formula & system & method & remark & adsorption energy relative to that on the clean surface (positive = destabilized) [eV] \\
\hline
Mo(CH2CHCH2)Cp(CO)2 adsorbed on Mo(110) precovered with 4.6 NH per nm² & surface cell area 1.75 nm² & optB88-vdW//rev-vdW-DF2 & the same calculation in rev-vdW-DF2 missed its lab check on clean surfaces; it may split as it lands & 0.39 \\
NH$_{3}$ coadsorbed with acac on Ru(0001) (acac preadsorbed at 2.5 nm⁻²) & 1.59 nm² cell, acac: acetylacetonate & optB88-vdW//rev-vdW-DF2 & the same calculation in rev-vdW-DF2 missed its lab check on clean surfaces; the clean surface's cell may differ in width & -0.35 \\